crystal, case, functional, kinetic energy of the F along the normal (at 6.72 fs) [eV], kinetic energy of the F along the normal (at 14.71 fs) [eV], kinetic energy of the F along the normal (at 23.7 fs) [eV], kinetic energy of the F along the normal (at 34.2 fs) [eV], kinetic energy of the F along the normal (at 47.7 fs) [eV], kinetic energy of the F along the normal (at 62.7 fs) [eV]
"(2×1)-reconstructed Si(100) surface with each dimer bearing one H and one OH, the latter always on the same side of the row, and then 1.7 × 10¹⁴ cm⁻² of F put in place of OH", "recoil ejection of F from the surface, outward normal impulse on the fluorine atom, bound to 1 surface silicon atom and recessed 0.66 Å from the highest atom, recoil energy 6.878 eV, one trajectory in a 1.18 nm² cell at 0 K", r2SCAN molecular dynamics, 5.32, 3.54, 2.36, 1.67, 1.25, 1.05